First-principles data

initially bare Cu(110), then modified (added Cl: 2.8 per nm²), recoil ejection of Cl from the surface, kick along the outward normal to the Cl atom, which has 2 Cl-Cu bonds to the surface and is outermost, 0.72 nm² cell at 0 K, one trajectory after a recoil of 4.061 eV
functional: r2SCAN molecular dynamics
restoring force on Cl at 13 fs: 2.08 eV/Å
restoring force on Cl at 24.46 fs: 1.93 eV/Å
restoring force on Cl at 41.22 fs: 1.33 eV/Å
restoring force on Cl at 62.52 fs: 0.78 eV/Å
restoring force on Cl at 84.13 fs: 0.41 eV/Å
restoring force on Cl at 115.39 fs: 0.19 eV/Å

β-Si3N4(0001) with 6.0 NH2 and 6.0 NH per nm², then modified (added HCl: 0.7 per nm²), recoil ejection of Cl from the surface, kick along the outward normal to the Cl atom, which has no covalent bonds to the surface and is outermost, 1.50 nm² cell at 0 K, one trajectory after a recoil of 5.736 eV
functional: r2SCAN molecular dynamics
restoring force on Cl at 10.3 fs: 0.71 eV/Å
restoring force on Cl at 19.3 fs: 0.92 eV/Å
restoring force on Cl at 28.3 fs: 0.90 eV/Å
restoring force on Cl at 38.8 fs: 0.76 eV/Å
restoring force on Cl at 49.3 fs: 0.60 eV/Å

initially bare TiN(100), then modified (N replaced by 3 Cl: 2.8 per nm²), recoil ejection of Cl from the surface, individual trajectory of chlorine recoiling perpendicularly outward from the very top of the slab, initial kinetic energy 6.832 eV, 2 Cl–Ti bonds to the surface, 0 K, 0.71 nm² cell
functional: r2SCAN molecular dynamics
remark: the fragment may still share charge with the slab where its flight was stopped
restoring force on Cl at 8.76 fs: 1.31 eV/Å
restoring force on Cl at 18.16 fs: 1.61 eV/Å
restoring force on Cl at 26.5 fs: 1.67 eV/Å
restoring force on Cl at 37.27 fs: 1.63 eV/Å
restoring force on Cl at 48.99 fs: 1.55 eV/Å
restoring force on Cl at 61.76 fs: 1.27 eV/Å

(100) face of Si0.5Ge0.5 with a dimer reconstruction of 2×1 periodicity and one chemisorbed chlorine per dimer atom, recoil ejection of Cl from the surface, 5.278 eV Cl recoil perpendicular to and away from the surface, site 0.11 Å below the outermost atom, 1 Cl–Si surface bond, cell area 1.22 nm², 0 K, one run
functional: r2SCAN molecular dynamics
restoring force on Cl at 10.02 fs: 2.86 eV/Å
restoring force on Cl at 22.23 fs: 2.50 eV/Å
restoring force on Cl at 37.58 fs: 1.96 eV/Å
restoring force on Cl at 58.19 fs: 1.04 eV/Å
restoring force on Cl at 82.04 fs: 0.46 eV/Å

clean Si(100)-p(2×2) buckled-dimer surface after addition of 5.1 Cl atoms per nm², recoil ejection of Cl from the surface, single trajectory, topmost Cl bonded to 1 surface Si atom and given 5.105 eV of kinetic energy along the outward normal, 1.18 nm² supercell, T = 0 K
functional: r2SCAN molecular dynamics
restoring force on Cl at 10.13 fs: 2.71 eV/Å
restoring force on Cl at 22.49 fs: 2.38 eV/Å
restoring force on Cl at 37.92 fs: 1.85 eV/Å
restoring force on Cl at 58.24 fs: 1.00 eV/Å
restoring force on Cl at 82.09 fs: 0.47 eV/Å
restoring force on Cl at 113.89 fs: 0.23 eV/Å

initially bare monoclinic HfO2(-111), then modified (O replaced by 2 Cl: 0.8 per nm²), recoil ejection of Cl from the surface, single recoil event of 6.731 eV, Cl knocked outward at 0° to the surface normal, starting 0.20 Å below the highest atom, 2 Cl-Hf bonds to the substrate, 1.31 nm² supercell at 0 K
functional: r2SCAN molecular dynamics
remark: the fragment may still share charge with the slab where its flight was stopped
restoring force on Cl at 80.31 fs: 0.50 eV/Å